Simulation summary

| formula | space group | system | functional | remark | result |
|---|---|---|---|---|---|
| C54 TiSi2 with Co substituted on Si sites at the (101) twin boundary | - | one impurity atom per 0.80 nm², a being the shortest cell edge and c the longest | r²SCAN | not checked against measurements | E_seg at the most stable segregation site, relative to a substitutional site in bulk TiSi2 (negative if bound) -1.03 eV |
| cubic trinickel silicide | Pm-3m | interstitial Br (Br_i) diffusion, Br substituting for Si and displacing it when at rest, top saddle along the 3D diffusion path, Br bonded to 6 Ni and 1 Si, host Ni shifted off ideal lattice positions | r²SCAN | rough, from a coarse k-mesh | Ω_rel 32.8 Å³ |
| tetragonal (P42/nmc) HfO2 with La on 3.12% of the cation sites, Y on 3.12% of the cation sites and compensating vacancies on 1.56% of the O sites | - | stress-free, one quasi-random Hf30LaYO63 cell | HSE06 | not checked against measurements; the tetragonal cell is distorted, and is tetragonal only on average | one third of the trace of the optical dielectric tensor 4.39 |
| acetylacetone (enol) adsorbed on bare β-Si3N4(10-10) | - | coverage 0.76 per nm², reacted: split into C5H7O2 (on Si) and H (on N), 1 O-H bond opened | rev-vdW-DF2//r2SCAN+rVV10 | not checked against measurements; other products may be lower | reactive adsorption energy from the gas (negative if exothermic) -5.45 eV |
| zircon (ZrSiO4) | - | P_Si-N_O complex, most stable geometry for each charge state | HSE06 | not checked against measurements | minimum principal component of the elastic dipole tensor for q = 0 (positive = expansive) -3.9 eV; intermediate eigenvalue of the elastic dipole tensor in charge state 0 (positive for lattice expansion) 0.2 eV; highest principal component of the elastic dipole tensor, P_max (charge state 0, positive for expansion of the host) 0.6 eV |
| amorphous Ga-Zn oxide (Ga:Zn = 1:2) | - | O atom (bonded to 4 Zn; 3.39 Å from the defect) at an O vacancy (charge 0; the missing O was bonded to 1 Ga and 2 Zn; nearest metals Zn at 1.6 Å, Zn at 1.6 Å, Ga at 1.6 Å, Zn at 3.3 Å and Zn at 3.4 Å) | r²SCAN | not checked against measurements; a learned potential made the glass; with the core hole its sign may differ | initial-state oxygen 1s core-electron binding energy minus its mean value in the film without defects -0.17 eV; initial-state O 1s core-level shift (CLS) from the same atom's binding energy in the pristine structure -0.14 eV |
| Pca2₁ HfO2 with 6.25% Na on cation sites, compensated by vacancies on 4.69% of O sites | - | at zero stress, single quasirandom Hf30Na2O61 supercell without domain walls, tensor axes: 1 long axis, 3 along P (P = 0 in fluorite) | GGA-PBEsol | not checked against measurements | elastic stiffness C44 68 GPa; elastic stiffness C55 64 GPa; elastic stiffness C66 86 GPa |
| NH2 adsorbed on α-cristobalite SiO2(101) with 4.9 NH2 per nm² | - | molecularly adsorbed at 0.61 per nm² | rev-vdW-DF2//r2SCAN+rVV10 | not checked against measurements; the surface is metastable, as it has a lower form | electronic adsorption energy ΔE_ads, exothermic negative -0.38 eV |
| wurtzite AlN | P63mc | C on N's site next to S on N's site, charge +1, Cs symmetry, local vibrational mode: the only one, in a phonon gap | r²SCAN | its lab check passed, but had no case like this | harmonic frequency 597 cm^-1 |
| Pca2_1 Hf0.5Zr0.5O2:(Al,Sc) with 3.12% Al and 3.12% Sc on the cation sublattice and 1.56% charge-compensating V_O on the O sublattice | - | cell relaxed to zero stress, single Hf15Zr15AlScO63 SQS, lowest-energy polarization inversion path found with no imposed uniformity, 32 f.u. | HSE06 on r2SCAN+rVV10 geometries | not checked against measurements | polarization switching barrier 32.0 meV per formula unit |
| Si2H6 adsorbed on the O-precovered (12.9 nm⁻²), Si-terminated (112) surface of tetragonal WSi2 | - | supercell area of 1.24 nm² | r2SCAN+rVV10//rev-vdW-DF2 | the same calculation in rev-vdW-DF2 missed its lab check on clean surfaces; the surface itself rearranges; may include a further rebuilding of the surface | adsorbate binding energy (negative = attractive) -0.66 eV |
| (0001) face of bare ruthenium | - | ordered monolayer of the phosphonic acid C6H2F5O3P (R-PO(OH)2 → RPO3H* + ½ H2, R = pentafluorophenyl), coverage 3.97 molecules nm⁻², 2 per surface cell | rev-vdW-DF2 | this kind of calculation missed its lab check; such changes were mostly too negative | coating-induced work function change -0.76 eV |